- amorphous HfO2 bearing 6.7 OH groups per square nanometer, surface Hf atom (bonded to 6 O, and to O of the adsorbate; 3.0 Å below the adsorbate-free surface's top heavy atom) beside intact adsorbed H2O, adsorbate coverage of 0.84 per nm²: PBEsol ΔSCF on r2SCAN+rVV10 geometries (remark: its lab check passed, but had no case like this; one small patch, and a learned potential made the glass; its calibration, in a metal, may not carry over; less sure for a transition metal in a compound) Hf 4f7/2 core-electron binding energy (CEBE) from the adsorbate-free substrate's vacuum level on a scale anchored to one measured line 20.53 eV
- the reaction SiHCl2* → SiHCl* + Cl* on Co/Si-terminated CoSi(100): rev-vdW-DF2 transition-state Si–Cl bond length for the bond being broken 2.82 angstrom, abs(ν_imag) at the TS, rigid slab 51 cm⁻¹, net Bader charge of the adsorbate at the transition state -0.34 e, ZPE correction to the forward barrier -0.02 eV